When a neutral Ti vacancy in TiCu2Sb (space group P4/mmm) (32-atom cell) is calculated with SG4, the density of states within about 0.4 eV of the Fermi level is 0.536 states/eV per atom.